First-principles data

We ran r²SCAN+rVV10 on Tl₂NpPu₂S₆ (space group C2/m) and found that its net magnetic moment μ is 1.2 μ_B/atom.

We ran r2SCAN on Sr₃PdPt₈ (space group R3̄m) and found that its bare conduction-electron plasma energy E_p is 3.24 eV, its minimum unscreened ħω_p over polarizations is 2.35 eV, its localised surface plasmon Q factor (−ε_1/ε_2) for 633 nm light is 0.36, its solar absorptivity of the opaque material is 38 %, its VLT (10 nm film) is 23 % and its width of the hyperbolic frequency range is 0.00 eV.

We ran r²SCAN+rVV10 on K₂CuAuBr₆ (space group I4/mmm) and found that its V_zz(K) is 0.149 ×10²¹ V/m², its K-site field-gradient asymmetry parameter is 0.00, its K quadrupolar coupling magnitude is 0.217 MHz, its highest zero-field quadrupole resonance frequency of the K nuclei is 0.108 MHz, its V_zz(Cu) is -4.60 ×10²¹ V/m² and its Cu-site field-gradient asymmetry parameter is 0.00.

When β-K2SO4-type rubidium tetrabromozincate is calculated with r²SCAN+rVV10, the hydrostatic pressure coefficient of the energy gap is 34.9 meV/GPa, the calculated hydrostatic deformation potential of the gap (dE_g/dlnV) is -0.50 eV, the calculated logarithmic volume derivative of the minimum direct bandgap is -0.50 eV and the bulk modulus (K) is 14.4 GPa.

We ran r2SCAN on Na₂CrPN₄ (space group I4̄) and found that its V/N is 12 Å³ per atom.

When CsBeVO₄ (space group Pnma) is calculated with r²SCAN with spin–orbit coupling, the VB spin splitting is 0.00 meV, the linear spin-splitting coefficient for holes is 0.00 eV Å, the spin splitting of the conduction band is 0.00 meV and the spin-splitting strength α in the conduction band is 0.00 eV Å.

When La2RhSn6 (space group Amm2) is calculated with r2SCAN, the first-neighbor distance r(Rh–Sn) is 2.58 angstrom, the closest Sn–Sn contact distance is 2.87 angstrom and the first-neighbor distance r(La–Sn) is 3.33 angstrom.

When Na2Hg2IrO6 (space group C2/m) is calculated with r2SCAN, the V/N is 15 Å³ per atom.

When Mg2RhPt9 (space group P4/mmm) is calculated with r2SCAN, the DOS at E_F is 0.87 per eV per atom.

When Fe₁₄CoSi (space group Cmmm) is calculated with r2SCAN, the V_zz(Co) is 5.95 ×10²¹ V/m², the Co-site field-gradient asymmetry parameter is 0.14, the Co quadrupolar coupling magnitude is 60.4 MHz, the highest zero-field quadrupole resonance frequency of the Co nuclei is 12.9 MHz, the V_zz(Si) is 0.70 ×10²¹ V/m² and the Si-site field-gradient asymmetry parameter is 0.34.

We ran r2SCAN on La6Si2ON (space group Fm-3m) and found that its dip position in the reflection spectrum is 440 nm and its R_min at the reflectivity dip is 43 %.

We ran r2SCAN on Cu₃Au₈Al₂ (space group Cmmm) and found that its orbital-resolved DOS at E_F for Cu 3d (eV⁻¹ per Cu atom) is 0.11, its orbital-resolved DOS at E_F for Au 5d (eV⁻¹ per Au atom) is 0.094 and its orbital-resolved DOS at E_F for Al 3p (eV⁻¹ per Al atom) is 0.45.